Task: estimate the rigid-ion Morse (force field) result for Ge5 O16 Si3 (space group #1).
Answer: ΔH_mix relative to SiO₂ (C2/c) and GeO₂ (C2/c) 9.953 meV per atom

Q: What does hybrid DFT (HSE06) give for Ge3 O16 Si5 (space group #1) (remark: doubtful: it includes the strain energy of another functional's geometry)?
A: The ΔH_mix relative to SiO₂ (C2/c) and GeO₂ (C2/c) is 5.187 meV per atom.